Simulation summary

Within r²SCAN+rVV10, C10H7Br3N2O [P-1] is found to have a formation energy of -0.01 eV per atom.

Pt2Pd4La2B [I4/mmm, no. 139] was studied in DFT-r2SCAN, where its formation energy equals -0.86 eV per atom.

V2Co9Zn [P4/mmm] was studied in DFT-r2SCAN, where its formation energy equals 0.00 eV per atom.

Within DFT-r2SCAN, GaSr3N3 [Pnma, no. 62] is found to have a formation energy of -0.72 eV per atom.

ScSmGe2O7 [C2, no. 5] was studied in DFT-r2SCAN, where its formation energy equals -2.78 eV per atom.

Within DFT-r2SCAN, AgPd2Rh [P4/mmm, no. 123] is found to have a formation energy of 0.03 eV per atom.

RhNb2Ti8 [C2/m, no. 12] was studied in DFT-r2SCAN, where its formation energy equals -0.14 eV per atom.

In2BiTlI6 [R3, no. 146] was studied in r²SCAN+rVV10, where its formation energy equals -0.49 eV per atom.